DFT results

oxygen vacancy with 2 incorporated hydrogen atoms near the interface of amorphous SiO2 on amorphous InGaZnO4, 0.3 Å into the a-SiO2 from interface 1 by hybrid DFT (HSE06) (remark: one site in one model; not checked against measurements) → binding energy of 2 H relative to free atoms (positive = bound), in charge state +1 before and after 3.52 eV, binding energy of 2 H relative to free atoms (positive = bound), in charge state 0 before and after 5.03 eV
near-interfacial (V_O + 2 H) defect in the a-Al2O3/bixbyite In2O3(001) heterostructure, 1.9 Å into the a-Al2O3 from interface 1 by hybrid DFT (HSE06) (remark: one site in one model; includes a wider rearrangement of the stack; a lower structure may be missing; not checked against measurements) → binding energy of 2 H relative to free atoms (positive = bound), in charge state +2 before and after 4.09 eV
oxygen vacancy with 2 incorporated hydrogen atoms near the interface of amorphous Al2O3 on amorphous InGa3Zn2O8, 5.2 Å into the a-Al2O3 from interface 1 by HISS (remark: one site in one model; a lower structure may be missing; the passivant doesn't stay bonded at the defect; not checked against measurements) → total energy gain from adding 2 free H atoms, with the Fermi level at the top of the valence band of amorphous InGa3Zn2O8 11.76 eV, energy required to remove 2 H as free atoms, with E_F at the mid-gap of amorphous InGa3Zn2O8 7.95 eV
Si vacancy with added 2 H near the interface of SiO2 on 4H-SiC(11-20), 4H-SiC side, 2.3 Å from interface no. 1 by hybrid DFT (HSE06) (remark: one site in one model; the defect moves or rebonds away from this site; not checked against measurements) → binding energy of 2 H relative to free atoms (positive = bound), in charge state -1 before and after 7.90 eV, binding energy (positive if bound) relative to 2 free H atoms (Fermi level at mid-gap of 4H-SiC) 6.71 eV